Comparing methods with experiment: density

YbI2 (P-3m1): calculated: r2SCAN+rVV10 6.05 g/cm³ | measured: 5.8 g/cm³ (hexagonal)
PuNi5 (P6/mmm): calculated: r²SCAN 11.16 g/cm³; PBEsol 11.46 g/cm³ | measured: 10.8 g/cm³ (CaZn5 type, X-ray)
K2Cr4O13 (Pc): calculated: r²SCAN 2.72 g/cm³; r2SCAN+U 2.72 g/cm³ | measured: 2.66 g/cm³ (X-ray density, X-ray diffraction)
Ag2SO3 (P21/c): calculated: r2SCAN+rVV10 5.75 g/cm³; r²SCAN 5.59 g/cm³; HSE06 5.335 g/cm³ | measured: 5.4 g/cm³